Calculated properties

When He$_{\mathrm{i}}$ in Fe$_{2}$Sc$_{2}$C$_{3}$ (C2/m) is calculated with DFT (r2SCAN) (remark: in a cell of 28 atoms), the E$_{b}$ of one added He atom is -1.55 eV and the relaxation volume of one He interstitial is 6.6 Å^3.
We ran DFT (r2SCAN) on He$_{\mathrm{i}}$ in ordered RhSn$_{0.5}$Ge$_{0.5}$ (P2$_{1}$/c) and found that its E$_{b}$ of one added He atom is -2.44 eV, its relaxation volume of one He interstitial is 6.7 Å^3 and its ΔM$_{tot}$ of the cell on adding one He atom is 0.00 Bohr magnetons.
We ran DFT (r2SCAN) on He$_{\mathrm{i}}$ in Ni$_{5}$Mn (Cmmm) and found that its E$_{b}$ of one added He atom is -4.44 eV, its relaxation volume of one He interstitial is 8.6 Å^3 and its ΔM$_{tot}$ of the cell on adding one He atom is 0.34 Bohr magnetons.
We ran DFT (r2SCAN) on interstitial He in Ta14AuS2 (R-3) and found that its E$_{b}$ of one added He atom is -3.85 eV, its relaxation volume of one He interstitial is 6.3 Å^3 and its ΔM$_{tot}$ of the cell on adding one He atom is 0.00 Bohr magnetons.
We ran DFT (r2SCAN) on He$_{\mathrm{i}}$ in IrSi$_{64}$ (R$\bar{3}$m) and found that its E$_{b}$ of one added He atom is -1.02 eV, its relaxation volume of one He interstitial is 3.4 Å^3 and its ΔM$_{tot}$ of the cell on adding one He atom is 0.00 Bohr magnetons.
When He$_{\mathrm{i}}$ in alpha-Zr$_{5}$Si$_{4}$ is calculated with DFT (r2SCAN), the E$_{b}$ of one added He atom is -2.15 eV, the relaxation volume of one He interstitial is 5.4 Å^3 and the ΔM$_{tot}$ of the cell on adding one He atom is 0.00 Bohr magnetons.
When He$_{\mathrm{i}}$ in YGe$_{64}$ (P$\bar{4}$3m) is calculated with DFT (r2SCAN), the E$_{b}$ of one added He atom is -0.81 eV, the relaxation volume of one He interstitial is 4.7 Å^3 and the ΔM$_{tot}$ of the cell on adding one He atom is 0.00 Bohr magnetons.
We ran DFT (r2SCAN) on He$_{\mathrm{i}}$ in Gd$_{4}$CaO$_{7}$ (P$\bar{1}$) and found that its E$_{b}$ of one added He atom is -0.60 eV, its relaxation volume of one He interstitial is 2.1 Å^3 and its ΔM$_{tot}$ of the cell on adding one He atom is 0.00 Bohr magnetons.
We ran DFT (r2SCAN) on He$_{\mathrm{i}}$ in double perovskite RuGdSr$_{2}$O$_{6}$ and found that its E$_{b}$ of one added He atom is -1.27 eV, its relaxation volume of one He interstitial is 3.8 Å^3 and its ΔM$_{tot}$ of the cell on adding one He atom is 0.00 Bohr magnetons.
When He$_{\mathrm{i}}$ in W$_{5}$V$_{5}$Si$_{6}$ (Cm) is calculated with DFT (r2SCAN), the E$_{b}$ of one added He atom is -3.91 eV, the relaxation volume of one He interstitial is 5.4 Å^3 and the ΔM$_{tot}$ of the cell on adding one He atom is 0.00 Bohr magnetons.
When He$_{\mathrm{i}}$ in PtGeTe (P2$_{1}$3) is calculated with DFT (r2SCAN) (remark: in a cell of 12 atoms), the E$_{b}$ of one added He atom is -1.86 eV and the relaxation volume of one He interstitial is 6.2 Å^3.
We ran DFT (r2SCAN) on interstitial He in Ta3Ga2N (P4132) and found that its E$_{b}$ of one added He atom is -4.30 eV, its relaxation volume of one He interstitial is 7.2 Å^3 and its ΔM$_{tot}$ of the cell on adding one He atom is 0.00 Bohr magnetons.